{"formula": "Sr3YAl8", "sg": "P3m1", "case": "constrained to the Ca3YAl8 lattice", "xc": "r²SCAN", "mean NN distance [Å]": 2.936, "Sr-site bond length averaged over the 16 nearest neighbours [Å]": 3.334}
{"formula": "Al2AsSb", "sg": "P-4m2", "case": "constrained to the Ga2AsSb lattice", "xc": "GGA-PBEsol", "mean NN distance [Å]": 2.520, "Al-site bond length averaged over the 4 nearest neighbours [Å]": 2.553}